DFT results

## surface-hydroxylated α-Al2O3(0001) with bridge-bonded OH at an areal density of 15.3 nm⁻², band of the symmetric Si-Cl stretch of Cl bonded to Si (mixed with the motion of the slab's own bonds; skeletal bend at Si bonded to three Cl and O; one mode per cell) at the reacting site after the step O-H* + SiCl4 → O-SiCl3* + HCl, 1.4 nm² cell
GGA-PBEsol results
remark: the product may have lower forms
bond length averaged over the stretching bonds: 2.069 Å

## cleavage of the In–P bond by HCl in water for the InCl2(H2O)-PH2 cluster model of InP, 3 further explicit waters, etchant at 1 mol/L, its parts already together, a path on which the metal first binds the new group
ωB97M-V/C-PCM//B3LYP-D4 results
remark: this method missed its lab check; the change with temperature is unreliable; the metal has fewer neighbors than in many solids, so may react far more easily than its film; the metal may hold too few waters; ωB97M-V's barriers on metals are below measured ones
base-10 logarithm of the per-bond Eyring rate in s⁻¹ at 80 °C and a pre-associated etchant concentration of 1 mol L⁻¹: 6.1